Calculated properties

crystal & space group & case & method & normal traction Tn at rigid opening δ = 0.15 Å [GPa] & normal traction Tn at rigid opening δ = 0.3 Å [GPa] & normal traction Tn at rigid opening δ = 0.45 Å [GPa] & normal traction Tn at rigid opening δ = 0.6 Å [GPa] & normal traction Tn at rigid opening δ = 0.8 Å [GPa] & normal traction Tn at rigid opening δ = 1.05 Å [GPa] \\
\hline
Cu & Fm-3m & cleavage on the (100) plane, cut between atomic planes 1.79 Å apart & r²SCAN & 12.4 & 19.5 & 22.8 & 23.6 & 21.9 & 18.3 \\